compound & symmetry & case & theory & remark & conduction band minimum below the vacuum level [eV] & expt. \\
\hline
tetragonal In4AlP5 & I-4, no. 82 & (100)-oriented surface, 13.9 Å film & PBE+D3(BJ) & - & 3.35 & - \\
orthorhombic HfSnO4 & Cmmm, no. 65 & (010)-oriented surface, 13.8 Å film & HSE06 & - & 5.20 & - \\
hexagonal ZnTe & P63mc, no. 186 & (10-10)-oriented surface, 3.7 Å film & PBEsol & - & 3.15 & ZnTe (zincblende, F-43m): electron affinity = 3.53 eV \\
anatase-type ZrO2 & I41/amd & (110) surface, 5.6 Å film & HSE06@PBE & - & 2.10 & ZrO2 (phase not stated): electron affinity = 2.5 eV \\
monoclinic SnGeSiN4 & P21/m, no. 11 & (010)-oriented surface, 4.7 Å film & PBE & - & 5.48 & - \\
rhombohedral In2TeSe & R3m, no. 160 & two-dimensional crystal, 1 layer & PBE+D3(BJ) & doubtful & 4.16 & - \\
Ca2SnO4 & Pbam & (010) surface, 9.7 Å film & PBE+D3(BJ) & - & 2.58 & - \\
rhombohedral NiSO & R3m, no. 160 & two-dimensional crystal, 1 layer & HSE06 & doubtful & 5.05 & - \\
Hg2SSe & P3m1 & (11-20) surface, 4.3 Å film & PBEsol & - & 4.08 & - \\
chalcopyrite ZnSnAs2 & - & (110)-oriented surface, 6.2 Å film & HSE06 & - & 4.79 & - \\
tetragonal Pb4SnS3Te2 & I4mm, no. 107 & (010)-oriented surface, 9.3 Å film & optB88-vdW & - & 3.71 & - \\
orthorhombic CsPbBr3 & - & (010)-oriented surface, 6.8 Å film & PBE+D3 & - & 2.28 & - \\
CuPt-ordered InAlP2 & - & (11-20)-oriented surface, 4.1 Å film & PBE & - & 3.66 & - \\
CaMg2Bi2 & - & (11-20) film, about 10 Å thick, with N for the outermost Bi & revTPSS & - & 2.50 & - \\
BaZnOS & Cmcm & (100) surface, 7.8 Å film & HSEsol & - & 2.13 & - \\
monoclinic Sn3S4Se2 & C2/m, no. 12 & two-dimensional crystal, 2 layers & vdW-DF-C09 & - & 5.47 & - \\
vacancy-ordered double perovskite Cs2PbCl6 & Fm-3m & (110) surface, 7.7 Å film & PBE & - & 5.74 & - \\
orthorhombic Ge2SSe & Pmc21, no. 26 & two-dimensional crystal, 1 layer & vdW-DF & - & 3.20 & - \\
strontianite (SrCO3) & - & (001)-oriented surface, 12.7 Å film & r2SCAN & - & 0.35 & - \\
Pb2ZrTiO6 & Amm2 & (010) surface, 8.0 Å film & r2SCAN & - & 2.46 & - \\
rhombohedral Mg3ZnO4 & R-3m, no. 166 & (11-20)-oriented surface, 7.5 Å film & PBEsol & - & 3.33 & - \\
HfTiO4 & - & (001)-cut slab, about 7 Å thick (on the ordered crystal's own axes), with Se for the outermost O & PBEsol & - & 4.74 & - \\
trigonal CdSnSb2 & P3m1, no. 156 & (11-20)-oriented surface, 9.2 Å film & PBEsol & - & 4.33 & - \\
BiSbSeTe2 & R3m & sheet, 1 layer & LDA & doubtful & 4.85 & - \\
elpasolite Rb2NaCoF6 & - & (110)-oriented surface, 6.1 Å film & HSE06 & - & 4.46 & - \\
ε-GaSe & - & two-dimensional crystal, 2 layers & PBE+D3(BJ) & - & 3.96 & GaSe (phase not stated): electron affinity = 3.35 eV \\
BiSbI6 & - & two-dimensional crystal & HSE06 & - & 3.71 & - \\
GeSSe & P3m1 & sheet, 1 layer & HSE06 & doubtful & 5.67 & - \\
beta-GaS & P63/mmc & sheet, 3 layers & r²SCAN+D4 & - & 3.90 & - \\
orthorhombic In2O3 & Pbcn, no. 60 & (010)-oriented surface, 8.3 Å film & BLYP & - & 5.62 & In2O3 (Ia-3): electron affinity = 4.45 eV \\
rhombohedral GeSnSSe & R3m, no. 160 & (11-20)-oriented surface, 4.0 Å film & HSE06@PBE & - & 3.61 & - \\
tetragonal SnS2 & I-42d, no. 122 & (110)-oriented surface, 15.2 Å film & HSE06@PBE & - & 4.87 & SnS2 (P-3m1): electron affinity = 4.24 eV \\